According to r2SCAN on HSE06 geometries, Cd on the Si site in α-quartz SiO2 (charge -1, spin 1/2, about C1 symmetry, nucleus: Si with 4 O at 1.60 to 1.66 Å, 1.66 Å from the atom with the most spin) has a site spin magnetisation (Voronoi-cell integration) of -0.007 electrons. According to transition-state theory on RPBE//r2SCAN+rVV10, the etch step CHF3(g) → CHF2 (on 1 Al and 1 O) + F (on 1 Al) (CHF3 breaking its C-F bond) on pristine α-Al2O3(1-102) (1.22 nm² supercell) (remark: not checked against measurements) has a log base 10 of the number of barrier crossings per second per open site from the gas at 25 °C and 1 Torr of -23.9, a log base 10 of the number of barrier crossings per second per open site from the gas at 250 °C and 1 Torr of -13.2 and a log base 10 of the number of barrier crossings per second per open site from the gas at 600 °C and 1 Torr of -7.3.